DFT results

formula & space group & system & method & result & experimental value \\
\hline
Ag2MgSiSe4 & I-4 & - & r²SCAN+rVV10 & density 4.90 g/cm³; energy above competing phases 33 meV/atom; cohesive energy 3.57 eV/atom & - \\
tetragonal PrScSi & I4/mmm, no. 139 & - & r²SCAN+rVV10 & density 4.80 g/cm³; energy above competing phases -29 meV/atom; states at Fermi level 0.51 per eV per atom & - \\
MgPd14Ga & P4/mmm & - & r2SCAN & density 11.05 g/cm³; energy above competing phases 16 meV/atom; cohesive energy 4.12 eV/atom; states at Fermi level 1.13 per eV per atom & - \\
triclinic In8Mo12O47 & P1, no. 1 & - & r2SCAN & density 3.82 g/cm³; cohesive energy 5.28 eV/atom & - \\
monoclinic LiFeCl4 & P2_1/c, no. 14 & - & r²SCAN+U+rVV10 & density 2.42 g/cm³; energy above competing phases 31 meV/atom & - \\
monoclinic Hg4SiSe6 & Cc, no. 9 & - & r²SCAN+rVV10 & density 7.46 g/cm³; energy above competing phases 6 meV/atom; cohesive energy 2.49 eV/atom & - \\
SrHg2Te3 & Cc & - & r²SCAN+rVV10 & density 7.05 g/cm³; energy above competing phases 118 meV/atom; cohesive energy 2.47 eV/atom & - \\
monoclinic Ca8Y7Bi8AlSe32 & Cm, no. 8 & - & HSEsol & density 5.52 g/cm³ & - \\
tetragonal Pd5PtSi & P4/mmm, no. 123 & - & r2SCAN & density 11.87 g/cm³; energy above competing phases 14 meV/atom; cohesive energy 4.76 eV/atom; states at Fermi level 0.47 per eV per atom & - \\
monoclinic Sc(TeO3)F & P2_1/m, no. 11 & - & r2SCAN & density 4.41 g/cm³; energy above competing phases 38 meV/atom; cohesive energy 5.17 eV/atom & - \\
NaNdO2 & R-3m & - & r2SCAN & density 5.41 g/cm³; energy above competing phases 42 meV/atom & - \\
trigonal ThIr2O6 & P-31m, no. 162 & - & r2SCAN & density 10.03 g/cm³; energy above competing phases 208 meV/atom; cohesive energy 5.96 eV/atom; states at Fermi level 0.57 per eV per atom & - \\
Ca2RuO4 & Pbca & - & r2SCAN & density 4.56 g/cm³; energy above competing phases 21 meV/atom; cohesive energy 5.50 eV/atom & - \\
rhombohedral Ti5CN4 & R-3m, no. 166 & - & r2SCAN & density 5.32 g/cm³; energy above competing phases 11 meV/atom; cohesive energy 6.78 eV/atom; states at Fermi level 0.39 per eV per atom & - \\
ullmannite-type IrSbSe & P213 & - & r2SCAN & density 10.80 g/cm³; energy above competing phases -118 meV/atom; cohesive energy 4.60 eV/atom & density 11.04 g/cm³ (pyrite type, 298 K, ordered, X-ray density) \\
cubic MnRh2O4 & Fd-3m, no. 227 & - & r²SCAN+U & density 6.70 g/cm³; energy above competing phases -15 meV/atom & - \\
tetragonal LiLaN & P4/nmm, no. 129 & - & r2SCAN & density 4.57 g/cm³; energy above competing phases 0 meV/atom; cohesive energy 4.45 eV/atom; states at Fermi level 0.30 per eV per atom & - \\
triclinic Ga2Se5 & P-1, no. 2 & - & r²SCAN+rVV10 & density 4.96 g/cm³; cohesive energy 3.27 eV/atom & - \\
monoclinic CoNi7Si8 & Pm, no. 6 & - & r2SCAN & density 6.09 g/cm³; energy above competing phases 0 meV/atom; cohesive energy 5.13 eV/atom; states at Fermi level 0.26 per eV per atom & - \\
rhombohedral ErLu2Fe9 & R-3m, no. 166 & - & r2SCAN & density 9.33 g/cm³; energy above competing phases 19 meV/atom; states at Fermi level 0.53 per eV per atom & - \\
rhombohedral Bi6WO12 & R-3, no. 148 & - & r2SCAN & density 9.19 g/cm³; energy above competing phases 12 meV/atom; cohesive energy 4.45 eV/atom & - \\
orthorhombic Tb2Zn2Ga3 & Cmcm, no. 63 & - & r2SCAN & density 7.92 g/cm³; energy above competing phases 30 meV/atom; states at Fermi level 0.45 per eV per atom & - \\
monoclinic Hf3Ni4As4 & Pm, no. 6 & - & r²SCAN+rVV10 & density 10.34 g/cm³; energy above competing phases 15 meV/atom; cohesive energy 5.53 eV/atom; states at Fermi level 0.14 per eV per atom & - \\
Ca3Hf2O7 & Ccce & - & r²SCAN+rVV10 & density 6.11 g/cm³; energy above competing phases 82 meV/atom; cohesive energy 6.89 eV/atom & - \\
SrRu3O9 & P6/mmm & - & r2SCAN & density 5.18 g/cm³; energy above competing phases 173 meV/atom; cohesive energy 4.82 eV/atom; states at Fermi level 0.37 per eV per atom & - \\
orthorhombic Y4Sb3Se & Cmmm, no. 65 & - & r2SCAN & density 5.83 g/cm³; energy above competing phases 4 meV/atom; cohesive energy 4.90 eV/atom; states at Fermi level 0.24 per eV per atom & - \\
Fe8PdGa7Te8O48 & C2 & - & r2SCAN & density 6.15 g/cm³; energy above competing phases 77 meV/atom; cohesive energy 4.41 eV/atom & - \\
stannite Cu2BeSnSe4 & - & - & r²SCAN+rVV10 & density 5.58 g/cm³; energy above competing phases 31 meV/atom; cohesive energy 3.77 eV/atom; states at Fermi level 0.02 per eV per atom & - \\
hexagonal Zr6FeGa2 & P-62m, no. 189 & - & r2SCAN & density 6.88 g/cm³; energy above competing phases 40 meV/atom; cohesive energy 5.29 eV/atom; states at Fermi level 0.94 per eV per atom & - \\
Li2SnTeO6 & Pnn2 & - & r2SCAN & density 5.41 g/cm³; energy above competing phases -10 meV/atom; cohesive energy 4.32 eV/atom & - \\
NbB & Fm-3m & no spin & r2SCAN & density 7.03 g/cm³; cohesive energy 6.99 eV/atom; states at Fermi level 0.195 per eV per atom & NbB (Cmcm): density 7.5 g/cm³ \\
rhombohedral LiNO3 (lithium nitrate) & R-3c, no. 167 & - & r2SCAN & density 2.42 g/cm³; energy above competing phases -268 meV/atom; cohesive energy 4.01 eV/atom & density 2.38 g/cm³ (298 K) \\